Simulation summary

At the r2SCAN level, an O atom (bonded to 1 Ga and 2 Zn; 3.44 Å from the defect) at an O vacancy (charge 0; the missing O was bonded to 4 Zn; nearest metals Zn at 1.3 Å, Zn at 1.7 Å, Zn at 1.8 Å, Zn at 2.9 Å and Zn at 3.5 Å) in a-Ga-Zn-O (cation ratio Ga:Zn = 1:5) (remark: such values missed their lab check; a learned potential made the glass) shows a C_Q(¹⁷O) of 5.06 MHz and an EFG asymmetry parameter η of 0.37.
At the r2SCAN level, a Zn atom (bonded to 5 O; 3.87 Å from the defect) at an O vacancy (charge +2; the missing O was bonded to 1 In, 1 Ga and 2 Zn; nearest metals Zn at 1.9 Å, Ga at 2.0 Å, Zn at 2.4 Å, In at 2.5 Å and Ga at 3.2 Å) in InGaZnO₄ in the amorphous state (remark: not checked against measurements; a learned potential made the glass; without the cell's charged background, about 0.2 eV higher per unit of positive charge; with the core hole its sign may differ) shows an initial-state Zn 1s core-level binding energy shift relative to the Zn average in the defect-free film of 0.00 eV and an initial-state zinc 1s core-electron binding energy minus that of the same atom without the defect of -0.01 eV.
At the optB86b-vdW on r²SCAN geometries level, vacancy-mediated cadmium diffusion in zirconium diboride (P6/mmm) (on Zr's site, paired with a vacancy of Zr) (remark: not checked against measurements; may not be converged with the cell's size) shows an E_b(solute–vacancy), with E_b > 0 for attraction of -0.02 eV.
At the rev-vdW-DF2//r²SCAN+rVV10 level, the etch step (*O)SnF3 + HF(g) → *OH + SnF4(g) (HF breaking the last Sn-O back bond; once the site has reacted with 2 HF; Sn in place of the reacting Si atom; the site also has a dative bond to *OH) on α-cristobalite SiO₂(101) surface with 4.9 single silanols/nm² (1.63 nm² cell) (remark: not checked against measurements) shows an adsorption energy of the pre-reaction complex (negative if exothermic) of -0.61 eV, a reaction energy ΔE_r (free reactants → free products) of 0.81 eV, an E(separated products) − E(separated reactants) at the best site found of 0.73 eV, an energy of the adsorbed products relative to the separated reactants of -0.07 eV and a desorption energy E_des of the volatile product of 0.88 eV.
According to DD-r²SCAN, oxygen-site phosphorus in wurtzite zinc oxide (P6₃mc) (net spin 0 μB at charge +1 and 1 μB at charge 0) (remark: one charge is never the lowest (negative U); a lower electronic state was found; such values missed their lab check) has a vertical absorption energy for exciting an electron from the defect at charge 0 to the conduction band of 3.05 eV and a vertical emission energy for radiative hole capture at charge state 0 of 0.30 eV.
At the r²SCAN-D4/SMD//B3LYP-D4 with no outer waters and a literature proton hydration energy level, [Ce(HSO₄)(H₂O)₈]³⁺(aq) ⇌ [Ce(SO₄)(H₂O)₇]²⁺(aq) + H₂O(aq) + H⁺(aq) (ligand, in any protonation state: sulfate) (remark: the same calculation in ωB97M-V/SMD missed its lab check; the method's mean absolute error on like measurements is 4.0 log units) shows a pK_a at 25 °C of -13.7.
According to PBEsol, an atomic P adsorbate on the (110)-oriented surface of molybdenum (Im3̄m) (unreconstructed, with the step along [1-11], on the vicinal (5 4 -1) surface with terraces 11.5 Å wide, one P per 8.1 Å of step) (remark: the same calculation in r2SCAN+rVV10 missed its lab check) has a step-edge binding energy E_b (most favourable terrace site to most favourable step site, positive for attraction to the step) of 0.38 eV, a shift in step-edge energy per unit length for terrace-to-step transfer of phosphorus of -47 meV/Å, a log10 enrichment factor of the preferred step site over the preferred terrace site from dilute-limit Boltzmann statistics at 25 °C of 6.4, a log10 enrichment factor of the preferred step site over the preferred terrace site from dilute-limit Boltzmann statistics at 200 °C of 4.1 and a log10 enrichment factor of the preferred step site over the preferred terrace site from dilute-limit Boltzmann statistics at 400 °C of 2.8.
At the G0W0@ωB97X-D3(BJ)//ωB97X-D3(BJ) level, gaseous W(CO)5(SMe2) (name: pentacarbonyl(dimethyl sulfide)tungsten) (remark: not checked against measurements) shows a binding energy of occupied level 19 counted down from the HOMO, degenerate levels counted once of 17.9 eV, a binding energy of occupied level 20 counted down from the HOMO, degenerate levels counted once of 18.4 eV, a binding energy of occupied level 21 counted down from the HOMO, degenerate levels counted once of 18.9 eV, a binding energy of occupied level 22 counted down from the HOMO, degenerate levels counted once of 20.6 eV, a binding energy of occupied level 23 counted down from the HOMO, degenerate levels counted once of 23.7 eV and a binding energy of occupied level 24 counted down from the HOMO, degenerate levels counted once of 26.0 eV.
According to r²SCAN molecular dynamics, one impact of a neutral 15 eV Ar atom on rearranged form of amorphous Si3N4 with F and NH (incident along the normal, aimed at a point 0.1 Å from the highest Si atom, on a line that passes 0.69 Å from F 0.6 Å above the top and 0.10 Å from Si 0.8 Å below the top, slab at 0 K, depths below the host's highest atom, negative above it) (remark: one trajectory, not a mean; a learned potential made the glass) has a slab KE at t = 1.3 fs of 0.00 eV, a slab KE at t = 8.8 fs of 0.00 eV, a slab KE at t = 16.3 fs of 0.08 eV, a slab KE at t = 23.8 fs of 2.14 eV, a slab KE at t = 25.3 fs of 3.17 eV and a slab KE at t = 38.8 fs of 7.58 eV.
At the HSE06-D3(BJ)//r²SCAN+rVV10 with a CCSD(T) cluster correction level, the reaction Ge2H5* + H* → GeH2* + GeH4(g) (elimination from an adsorbed fragment; the group's GeH3 leaves with the other site's H, and its Ge atom bonds to that site) at the two atoms of one dimer (Si-Ge2H5 and Si-H) on otherwise H-covered Si(001)-2×1 (2.36 nm² cell) (remark: not checked against measurements; other bonds change too) shows a reaction energy ΔE with the products at infinite separation of 1.74 eV, a ΔE_r to the adsorbed state, before desorption of 1.44 eV and a volatile by-product desorption energy of 0.30 eV.
At the r²SCAN on HSE06 geometries level, the fluorine-aluminum pair (F_{O}–Al_{Hf}) in ordered Hf₀.₅Zr₀.₅O₂ (Pc) (polar orthorhombic phase, Hf and Zr in alternate (001) planes, charge +1, spin 1/2, on the O site with 2 Hf and 1 Zr at a mean 2.11 Å, about C1 symmetry, nucleus: O with 1 Al at 1.96 Å, 1 Zr at 2.43 Å and 1 Hf at 2.46 Å, with the most spin) (remark: a lower, rearranged state exists; in a test radical the isotropic part was over 25% off the all-electron value) shows an isotropic ¹⁷O hyperfine constant A_iso of -104 MHz and a uniaxial hyperfine constant b of the oxygen-17 nucleus (A∥ = a + 2b) of -123 MHz.
According to ωB97X-D3(BJ), the gas-phase protolysis MoHCp(CO)3 + CH3OH → MoH(CH3O)(CO)3 + CpH has a r(Mo–C) of the reacting bond in the first reactant of 2.31 Å, a Mayer bond order of the reacting Mo-C bond in the first reactant of 1.96, an atomic charge of Mo in the first reactant from Hirshfeld population analysis of 0.30 e, a d(H–O) of the reacting bond in the second reactant of 0.96 Å and a H-O Mayer BO (reacting bond, reactant 2) of 0.98.
At the B3LYP-D4/C-PCM level, the second transition state in the aqueous cleavage of the Si-O bond of Si(OSiH3)2(OH)-OH (a cluster model of SiO2) by F⁻ with NH4⁺ (3 further explicit waters, etchant at 1 mol/L, its parts already together, associative path; at this point: 2 H transfers) shows a Si-O bond distance (bond to the leaving group) of 1.667 Å and an imaginary-mode frequency ν_i (magnitude) of 819 cm⁻¹.
According to HSE06, the tantalum-chlorine pair (Ta_{Zr}–Cl_{O}) in monoclinic zirconia (in its lowest form at each charge) (remark: not checked against measurements) has a defect relaxation volume in charge state +1 at E_F = E_VBM of 2.3 Å3 and a relaxation volume (charge state +1, electron reservoir at the CBM) of 1.8 Å3.
At the r²SCAN+rVV10 level, Zr on Mg's site in Mg3CdTe4 (P-43m) (an ordered alloy) (remark: the spin is unsure) shows a number of unpaired electrons in the +2 charge state of 0.0, a number of unpaired electrons in the +1 charge state of 1, a number of unpaired electrons in the 0 charge state of 2, a Zr local moment for q = +1 (PAW sphere) of 0.66 μB and a Zr local moment for q = 0 (PAW sphere) of 1.20 μB.
At the PBEsol on r²SCAN+rVV10 geometries level, K/Nb co-doped perovskite CaTiO₃ (1 K_Ca + 1 Nb_Ti per 8 f.u.) (one quasi-random cell, stress-free, space group P1, pseudocubic axes a ≤ b ≤ c) (remark: not checked against measurements) shows an average Born effective charge of Ca along the a axis of 2.44 e, an avg. Ca Born effective charge (BEC, bb component) of 2.43 e, a ⟨Z*_cc⟩ of Ca of 2.51 e, an average Born effective charge of K along the a axis of 1.15 e, an avg. K Born effective charge (BEC, bb component) of 1.21 e and a ⟨Z*_cc⟩ of K of 1.10 e.
According to PBEsol on HSE06 geometries, the zirconium-germanium pair (Zr_{Y}–Ge_{Y}) in bixbyite yttrium oxide (charge +1, spin 1/2, on the Y site with 6 O at a mean 2.28 Å and the Y site with 6 O at a mean 2.28 Å, about C1 symmetry) (remark: this charge is never the stable one) has an integrated spin density summed over all Ge sites of 0.43 electrons, an integrated spin density summed over all O sites of 0.52 electrons, an integrated spin density summed over all Y sites of 0.04 electrons and an integrated spin density summed over all Zr sites of 0.01 electrons.
At the r²SCAN with semicore states level, an O atom (bonded to 3 Ga at 1.85 to 1.94 Å) in Ga₂O₃ in the amorphous state (defect-free, quenched sample 6) (remark: such values missed their lab check; a learned potential made the glass) shows a C_Q(¹⁷O) of 4.34 MHz.
At the RPBE//r²SCAN+rVV10 level, the reaction O-H* + NiCp2 → O-Ni(C5H5)* + CpH (first ligand exchange) on hydroxylated monoclinic HfO2(-111), with 2.3 terminal OH and 2.3 bridging OH per nm² (1.31 nm² cell) (remark: not checked against measurements) shows a precursor-state adsorption energy before reaction (negative = bound) of 0.35 eV, an E(separated products, best site found) − E(separated reactants) of 0.54 eV and a reaction energy ΔE, separated reactants → adsorbed products (before desorption) of 0.96 eV.
At the RPBE//rev-vdW-DF2 level, the elementary step CH₂N* → HCN* + H* on the Al/Cu-terminated η2-CuAl(001) surface, with cell axes ordered b < c < a shows a reaction barrier measured from the adsorbed reactant of 1.38 eV.
At the rev-vdW-DF2 on r²SCAN+rVV10 geometries level, the reaction Si-Si + H2 → Si-H + H-Si of one molecule with one Si-Si bond in SiOₓ (amorphous, x = 1.75, cell formula Si₄₀O₇₀) (at one 2.33 Å bond picked for a low transition state and as typical, with the attacked Si bonded to 3 O and 1 Si, and the leaving Si to 2 O and 2 Si at angles of 103°, 113° and 114° to the bond) (remark: not checked against measurements; the glass is a bond-switching model) shows a pre-reactive complex energy relative to the separated reactants (free molecule and empty glass) of -0.10 eV.
According to r²SCAN+rVV10, a surface Si atom (bonded to 2 Ge, and to 2 O of the adsorbate; 1.2 Å below the adsorbate-free surface's top heavy atom) beside reacted O2 (split into O (on Si) and O (on Ge and Si)) on clean p(2×2)-reconstructed Si₀.₅Ge₀.₅(100) surface with asymmetric dimers (coverage 0.82 per nm²) (remark: one random arrangement of the alloy; other products may be lower) has a Si-Ge bond length (min) of 2.40 Å, a Si-Ge bond length (max) of 2.42 Å, a shortest surface–adsorbate Si–O distance of 1.68 Å and a longest Si–O bond length to the adsorbate of 1.73 Å.
According to PBEsol (partly with r²SCAN force constants) + T-matrix and Boltzmann transport, interstitial silicon in boron nitride (F4̄3m) (charge +2, no free-carrier scattering) (remark: the same calculation in r2SCAN missed its lab check on dopants that give free carriers; the defect's scattering is probably a little low; from a small supercell, whose images affect the defect strongly) has a critical defect concentration for a 10% drop in κ_L at 300 K of 1.6e+18 cm⁻³ and a critical defect concentration for a 50% drop in κ_L at 300 K of 2.4e+19 cm⁻³.
At the r²SCAN+rVV10 level, a single carbon adatom on bare WC(0001) ending in W (remark: this method missed its lab check on barriers) shows an adatom migration barrier for hopping in the most favourable direction of 0.513 eV.